DFT results

When the reaction [CH3O3S]* + HfCp(NMe2)3 → NMe2* + [CH3O3S]Hf(C5H5)(NMe2)2 (HfCp(NMe2)3 = (cyclopentadienyl)tris(dimethylamido)hafnium) at a full inhibitor layer of methanesulfonic acid (bound by MeSO3H → CH3SO3* + ½ H2; 5.4 per nm²) on bare Cu(111) surface (1.48 nm² cell, gas at 10 Pa) is calculated with transition-state theory on optB88-vdW//r2SCAN+rVV10 (remark: not checked against measurements; a surface atom is drawn up, over an unknown barrier; an inhibitor lifts off the surface, over an unknown barrier; from a constrained structure, not a true saddle; the reference layer relaxed to a lower form; with estimated vibrations), the log10 of the site-normalised net rate (s⁻¹) at 150 °C, parallel reactions not considered is -11.8, the log10 of the site-normalised net rate (s⁻¹) at 250 °C, parallel reactions not considered is -10.1 and the log10 of the site-normalised net rate (s⁻¹) at 350 °C, parallel reactions not considered is -8.8. We ran transition-state theory on HSE06-D3(BJ)//r2SCAN+rVV10 on the reaction C-H* + RuO4 → C-(RuO4·H)* on methyl-functionalized amorphous SiO$_2$ (model of SiOCH) with 2.8 Si-CH$_3$/nm² and 1.4 OH/nm² (1.45 nm² cell, gas at 10 Pa) (remark: r2SCAN+rVV10 missed its lab check on sticking probabilities; a lower, reacted state exists; one patch of a glass that a learned potential made; the slab may have a lower form) and found that its log10 of the site-normalised net rate (s⁻¹) at 150 °C, parallel reactions not considered is -6.7, its log10 of the site-normalised net rate (s⁻¹) at 250 °C, parallel reactions not considered is -5.4, its log10 of the site-normalised net rate (s⁻¹) at 350 °C, parallel reactions not considered is -4.5 and its log10 of the site-normalised net rate (s⁻¹) at 450 °C, parallel reactions not considered is -3.9. We ran transition-state theory on r2SCAN+rVV10 on the reaction GeH4 → GeH3* + H* (opening one of the surface's Si-Si bonds) on Si(110), with one H on each top Si atom (1.25 nm² cell, gas at 10 Pa) (remark: this method missed its lab check on sticking probabilities; the product can fall back, so it assumes a further step that takes 1 s; with estimated vibrations) and found that its log10 of the site-normalised net rate (s⁻¹) at 150 °C, parallel reactions not considered is -26.1, its log10 of the site-normalised net rate (s⁻¹) at 250 °C, parallel reactions not considered is -20.8, its log10 of the site-normalised net rate (s⁻¹) at 350 °C, parallel reactions not considered is -18.3 and its log10 of the site-normalised net rate (s⁻¹) at 450 °C, parallel reactions not considered is -17.3. We ran transition-state theory on optB88-vdW//r2SCAN+rVV10 on the reaction [C2H5O]* + Hf(MeCp)2Me(OMe) → Me* + [C2H5O]Hf(MeCp)2(OMe) (Hf(MeCp)2Me(OMe) = methoxo(methyl)bis(methylcyclopentadienyl)hafnium) at a full inhibitor layer of ethanol (bound by EtOH → C2H5O* + ½ H2; 6.7 per nm²) on bare W(110) surface (1.48 nm² cell, gas at 10 Pa) (remark: not checked against measurements; a higher saddle may lie on the way; an inhibitor lifts off the surface, over an unknown barrier; from a constrained structure, not a true saddle; includes a rearrangement of the surface; the separated products may be too high; the top may be a constrained point on the way into the layer; with estimated vibrations) and found that its log10 of the site-normalised net rate (s⁻¹) at 150 °C, parallel reactions not considered is -28.1, its log10 of the site-normalised net rate (s⁻¹) at 250 °C, parallel reactions not considered is -23.7 and its log10 of the site-normalised net rate (s⁻¹) at 350 °C, parallel reactions not considered is -20.7. When the reaction [C2H5O]* + Hf(NEtMe)4 → NEtMe* + [C2H5O]Hf(NEtMe)3 (Hf(NEtMe)4 = tetrakis(ethylmethylamido)hafnium) at a full inhibitor layer of ethanol (bound by EtOH → C2H5O* + ½ H2; 5.7 per nm²), less one molecule per cell, on bare Ru(0001) (1.57 nm² cell, gas at 10 Pa) is calculated with transition-state theory on optB88-vdW//r2SCAN+rVV10 (remark: not checked against measurements; an unconfirmed saddle; the separated products may be too high; the top may be a constrained point on the way into the layer; with estimated vibrations), the log10 of the site-normalised net rate (s⁻¹) at 150 °C, parallel reactions not considered is -14.2, the log10 of the site-normalised net rate (s⁻¹) at 250 °C, parallel reactions not considered is -12.8 and the log10 of the site-normalised net rate (s⁻¹) at 350 °C, parallel reactions not considered is -11.8. We ran transition-state theory on r2SCAN+rVV10 on the reaction Mo(PhEt)2 → C16H19Mo* + H* (by C-H scission; Mo(PhEt)2 = bis(ethylbenzene)molybdenum) at a full inhibitor layer of ethanol (bound by EtOH → C2H5O* + ½ H2; 5.9 per nm²) on bare Mo(110) surface (1.54 nm² cell, gas at 10 Pa) (remark: not checked against measurements; an unconfirmed saddle; assumes that the H is carried off; with estimated vibrations) and found that its log10 of the site-normalised net rate (s⁻¹) at 150 °C, parallel reactions not considered is -6.4, its log10 of the site-normalised net rate (s⁻¹) at 250 °C, parallel reactions not considered is -5.6 and its log10 of the site-normalised net rate (s⁻¹) at 350 °C, parallel reactions not considered is -5.0. When the reaction Mo(CO)6 → Mo(CO)5* + CO on NH$_2$/OH/NH-terminated amorphous Si$_2$N$_2$O (1.7, 3.4 and 3.4 groups/nm², respectively) (1.18 nm² cell, gas at 10 Pa) is calculated with transition-state theory on ωB97M-V//r2SCAN+rVV10 (remark: r2SCAN+rVV10 missed its lab check on sticking probabilities; its edge-sharing tetrahedra may be unusually reactive; one patch of a glass that a learned potential made; the slab has a lower form), the log10 of the site-normalised net rate (s⁻¹) at 150 °C, parallel reactions not considered is -7.2, the log10 of the site-normalised net rate (s⁻¹) at 250 °C, parallel reactions not considered is -5.8, the log10 of the site-normalised net rate (s⁻¹) at 350 °C, parallel reactions not considered is -4.8 and the log10 of the site-normalised net rate (s⁻¹) at 450 °C, parallel reactions not considered is -4.1. We ran transition-state theory on HSE06-D3(BJ)//r2SCAN+rVV10 on the reaction O-[C4H12NSi]* + MoCl5 → O-MoCl4* + [C4H12NSi]Cl at a full inhibitor layer of bis(dimethylamino)dimethylsilane (bound by SiMe2(NMe2)2 + H* → SiC4H12N* + C2H7N; 1.4 per nm²) on Cu$_2$O(100) surface bearing 5.6 bridging OH groups per nm², representing the native oxide of copper (1.43 nm² cell, gas at 10 Pa) (remark: not checked against measurements; its electronic state is in doubt; with estimated vibrations) and found that its log10 of the site-normalised net rate (s⁻¹) at 250 °C, parallel reactions not considered is -9.3, its log10 of the site-normalised net rate (s⁻¹) at 400 °C, parallel reactions not considered is -4.2 and its log10 of the site-normalised net rate (s⁻¹) at 550 °C, parallel reactions not considered is -1.2. When the reaction Ru(cymene)(chd) → Ru(cymene)* + chd (Ru(cymene)(chd) = (1,3-cyclohexadiene)(p-cymene)ruthenium) on OH/NH-covered β-Si$_3$N$_4$(0001), with 6.0 OH nm⁻² and 6.0 NH nm⁻² (1.50 nm² cell, gas at 10 Pa) is calculated with transition-state theory on HSE06-D3(BJ)//r2SCAN+rVV10 (remark: r2SCAN+rVV10 missed its lab check on sticking probabilities; a lower path may exist; from a constrained structure, not a true saddle; the slab has a lower form; with estimated vibrations), the log10 of the site-normalised net rate (s⁻¹) at 150 °C, parallel reactions not considered is -29.9, the log10 of the site-normalised net rate (s⁻¹) at 250 °C, parallel reactions not considered is -24.5, the log10 of the site-normalised net rate (s⁻¹) at 350 °C, parallel reactions not considered is -20.8 and the log10 of the site-normalised net rate (s⁻¹) at 450 °C, parallel reactions not considered is -18.2. When the reaction [C5H13O2Si]* + Ru(EtCp)2 → EtCp* + [C5H13O2Si]Ru(EtCp)* (Ru(EtCp)2 = bis(ethylcyclopentadienyl)ruthenium) at a full inhibitor layer of trimethoxy(propyl)silane (bound by Si(nPr)(OMe)3 + H* → SiC5H13O2* + CH4O; 2.5 per nm²) on amorphous HfO$_2$ with 6.7×10¹⁴ OH/cm² (1.19 nm² cell, gas at 10 Pa) is calculated with transition-state theory on HSE06-D3(BJ)//r2SCAN+rVV10 (remark: not checked against measurements; from a constrained structure, not a true saddle; one patch of a glass that a learned potential made; the final products' energy is unknown; with estimated vibrations), the log10 of the site-normalised net rate (s⁻¹) at 150 °C, parallel reactions not considered is -53.1, the log10 of the site-normalised net rate (s⁻¹) at 250 °C, parallel reactions not considered is -43.3 and the log10 of the site-normalised net rate (s⁻¹) at 350 °C, parallel reactions not considered is -36.7. When the reaction [C2H3O2]* + Ru(EtCp)2 → EtCp* + [C2H3O2]Ru(EtCp) (Ru(EtCp)2 = bis(ethylcyclopentadienyl)ruthenium) at a full inhibitor layer of acetic acid (bound by AcOH + OH* → C2H3O2* + H2O; 3.4 per nm²) on model native oxide of W: a-WO$_3$, 4.1 OH nm⁻² (1.46 nm² cell, gas at 10 Pa) is calculated with transition-state theory on optB88-vdW//r2SCAN+rVV10 (remark: not checked against measurements; from a constrained structure, not a true saddle; one patch of a glass that a learned potential made; with estimated vibrations), the log10 of the site-normalised net rate (s⁻¹) at 150 °C, parallel reactions not considered is -32.1, the log10 of the site-normalised net rate (s⁻¹) at 250 °C, parallel reactions not considered is -25.4 and the log10 of the site-normalised net rate (s⁻¹) at 350 °C, parallel reactions not considered is -20.8. When the reaction [C4H9S]* + WF6 → F* + [C4H9S]WF5 at a full inhibitor layer of butanethiol (bound by BuSH → C4H9S* + ½ H2; 5.6 per nm²) on clean TiN(100) surface (1.78 nm² cell, gas at 10 Pa) is calculated with transition-state theory on r2SCAN+rVV10 (remark: not checked against measurements; from a constrained structure, not a true saddle; in the adsorbed product the ligand only bridges to the surface; its electronic state is in doubt; other bonds change too; the constraint may raise the top; the reference layer relaxed to a lower form; the top may be a constrained point on the way into the layer; with estimated vibrations), the log10 of the site-normalised net rate (s⁻¹) at 250 °C, parallel reactions not considered is -12.3, the log10 of the site-normalised net rate (s⁻¹) at 400 °C, parallel reactions not considered is -9.7 and the log10 of the site-normalised net rate (s⁻¹) at 550 °C, parallel reactions not considered is -8.1. We ran transition-state theory on r2SCAN+rVV10 on the reaction BuSH → SBu* + H* (by S-H scission; BuSH = butanethiol) on bare Rh(111) (0.99 nm² cell, gas at 10 Pa) (remark: this method missed its lab check on sticking probabilities; r2SCAN+rVV10's magnetism here may be an artefact) and found that its log10 of the site-normalised net rate (s⁻¹) at 150 °C, parallel reactions not considered is 4.4, its log10 of the site-normalised net rate (s⁻¹) at 250 °C, parallel reactions not considered is 4.4, its log10 of the site-normalised net rate (s⁻¹) at 350 °C, parallel reactions not considered is 4.3 and its log10 of the site-normalised net rate (s⁻¹) at 450 °C, parallel reactions not considered is 4.3. When the reaction O-H* + HfCpCl3 → O-Hf(C5H5)Cl2* + HCl (HfCpCl3 = trichloro(cyclopentadienyl)hafnium) on amorphous MoO3 with 4.1 OH per nm² (a model of molybdenum's native oxide) (1.46 nm² cell, gas at 10 Pa) is calculated with transition-state theory on r2SCAN+rVV10 (remark: this method missed its lab check on sticking probabilities; one patch of a glass that a learned potential made), the log10 of the site-normalised net rate (s⁻¹) at 150 °C, parallel reactions not considered is 1.7, the log10 of the site-normalised net rate (s⁻¹) at 250 °C, parallel reactions not considered is 1.6, the log10 of the site-normalised net rate (s⁻¹) at 350 °C, parallel reactions not considered is 1.5 and the log10 of the site-normalised net rate (s⁻¹) at 450 °C, parallel reactions not considered is 1.3. We ran transition-state theory on optB88-vdW//r2SCAN+rVV10 on the reaction [C2F3O2]* + MoO2Cl2 → Cl* + [C2F3O2]MoO2Cl* at a full inhibitor layer of CF3COOH (bound by CF3COOH + OH* → C2O2F3* + H2O; 3.6 per nm²), less one molecule per cell, on amorphous Al$_2$O$_3$ with 7.2×10¹⁴ OH/cm² (1.11 nm² cell, gas at 10 Pa) (remark: not checked against measurements; in the adsorbed product the ligand only bridges to the surface; one patch of a glass that a learned potential made; the product can fall back, so it assumes a further step that takes 1 s; the slab has a lower form; with estimated vibrations) and found that its log10 of the site-normalised net rate (s⁻¹) at 250 °C, parallel reactions not considered is -16.5, its log10 of the site-normalised net rate (s⁻¹) at 400 °C, parallel reactions not considered is -16.1 and its log10 of the site-normalised net rate (s⁻¹) at 550 °C, parallel reactions not considered is -15.8. We ran transition-state theory on rev-vdW-DF2//r2SCAN+rVV10 on the reaction O-H* + MoO2Cl2 → O-MoO2Cl* + HCl at a full inhibitor layer of butanethiol (bound by BuSH + OH* → C4H9S* + H2O; 3.1 per nm²) on amorphous Ta$_2$O$_5$ with 4.7×10¹⁴ OH/cm² (1.27 nm² cell, gas at 10 Pa) (remark: not checked against measurements; one patch of a glass that a learned potential made; the slab has a lower form; with estimated vibrations) and found that its log10 of the site-normalised net rate (s⁻¹) at 250 °C, parallel reactions not considered is -3.3, its log10 of the site-normalised net rate (s⁻¹) at 400 °C, parallel reactions not considered is -3.0 and its log10 of the site-normalised net rate (s⁻¹) at 550 °C, parallel reactions not considered is -2.7.